C (Fd-3m), Al on C's site next to O on C's site / HSE06 / E_bind (positive if bound) for p-type limit, EF = Ev 4.23 eV / E_bind (positive if bound) for EF = Ev + Eg/2 3.92 eV / E_bind (positive if bound) for n-type limit, EF = Ec 2.94 eV / E_bind (positive if bound) for neutral defects 5.69 eV
β-Ga2O3 (C2/m), N on O's site next to Sn on Ga's site / HSE06 / E_bind (positive if bound) for Fermi level at the host's own trapped hole's level -2.92 eV / E_bind (positive if bound) for EF = Ev + Eg/2 0.36 eV / E_bind (positive if bound) for n-type limit, EF = Ec 0.75 eV / E_bind (positive if bound) for neutral defects 2.45 eV
monoclinic HfO2 (P21/c), Mg on Hf's site next to interstitial F / HSE06 (remark: Mg_Hf–F_i(-1) can rearrange into a lower defect; Mg_Hf–F_i can rearrange into a lower defect; the host may rearrange around F_i(0); F_i can rearrange into a lower defect) / E_bind (positive if bound) for neutral defects 0.45 eV
4H-silicon carbide (P63mc), Si antisite on the C site neighboring a N interstitial defect / HSE06 (remark: Si_C–N_i(+3) can rearrange into a lower defect; Si_C–N_i can rearrange into a lower defect; N_i can rearrange into a lower defect) / E_bind (positive if bound) for (Si_C-N_i)³⁺ formed from Si_C⁺ + N_i²⁺ 2.98 eV
alpha-Al2O3 (R-3c), C on Al's site next to C on O's site / HSE06 (remark: the host may rearrange around C_Al(-3); a level of C_Al–C_O may be missing) / E_bind (positive if bound) for n-type limit, EF = Ec 0.31 eV
IGZO (P2/m), W dopant on an In site neighboring a vacancy on the Ga sublattice, an ordered alloy / PBE0 (remark: W_In–v_Ga(0) can rearrange into a lower defect; W_In–v_Ga can rearrange into a lower defect; W_In(+3) may not be converged; v_Ga can rearrange into a lower defect) / E_bind (positive if bound) for (W_In-V_Ga)⁰ formed from W_In³⁺ + V_Ga³⁻ 3.11 eV
HfZrO4 (Pc), vacancy of Zr next to interstitial H, an ordered alloy / HSE06 (remark: the host may rearrange around v_Zr–H_i(0); v_Zr(0) can rearrange into a lower defect; the host may rearrange around v_Zr(0); v_Zr can rearrange into a lower defect) / E_bind (positive if bound) for neutral defects 5.26 eV
low quartz (silica), Hf dopant on a Si site neighboring a P dopant on a Si site / HSE06 / E_bind (positive if bound) for p-type limit, EF = Ev 0.36 eV / E_bind (positive if bound) for EF = Ev + Eg/2 0.36 eV / E_bind (positive if bound) for neutral defects 0.45 eV
bixbyite In2O3 (Ia-3), vacancy of In next to a vacancy of O / HSE06 (remark: the host may rearrange around v_In–v_O(+3); v_In(+2) can rearrange into a lower defect; the host may rearrange around v_In(+2)) / E_bind (positive if bound) for Fermi level at the host's own trapped hole's level 0.38 eV
c-silicon, Sn-vacancy complex / HSE06 (remark: the host may rearrange around v_Si(-2)) / E_bind (positive if bound) for n-type limit, EF = Ec 1.31 eV
hexagonal gallium nitride, Ca dopant on a Ga site neighboring a native Ga interstitial / HSE06 / E_bind (positive if bound) for p-type limit, EF = Ev 2.58 eV / E_bind (positive if bound) for EF = Ev + Eg/2 3.09 eV / E_bind (positive if bound) for n-type limit, EF = Ec 1.00 eV / E_bind (positive if bound) for neutral defects 3.71 eV
cubic Y2O3 (Ia-3), Ge on Y's site next to a vacancy of O / HSE06 (remark: some electrons of Ge_Y(-2) may be the host's own) / E_bind (positive if bound) for (Ge_Y-V_O)²⁻ formed from Ge_Y²⁻ + V_O⁰ 1.64 eV